First-principles data

Ni4S, (001) film, approx. thickness 10 Å, Pd instead of the outermost Ni by GGA-PBEsol → workfunction 4.6 eV
TaNb2WS8 (P-6m2), Se substituting for S (site 3 of 4), 1 in 32 by r²SCAN+D3(BJ) (remark: doubtful: the cells may differ in a second way, such as a distortion that only some of them made, so their differences needn't come from the stated change) → substitution energy 0.4 eV
tetragonal Cd2InVAs4 (I-4, tetragonal), Ti_V defect, 1 out of 4 by LDA → electronic density of states near the Fermi level (within about 0.4 eV) 0.363 states/eV per atom
hexagonal perovskite Ba5Nb4O15, Sc_Nb defect (3-fold site), 1 out of 4 by SCAN (remark: doubtful: it includes the strain energy of another functional's geometry) → substitution energy 3.6 eV
A15 Cr3Pt by HISS → electronic density of states near the Fermi level (within about 0.4 eV) 1.037 states/eV per atom
cubic Y3Al(311) slab (Pm-3m, cubic), 8.5 Å slab by HSE (remark: doubtful: it includes the strain energy of another functional's geometry) → surface energy σ 1.1 J m-2
tetragonal Ba2UMnS5O (I4mm, tetragonal) by HSE → maximum local spin moment 4.330 μB
tetragonal SrPd4Bi2(001) slab (P42/mnm, tetragonal), 10.9 Å slab by optB88-vdW → workfunction 4.0 eV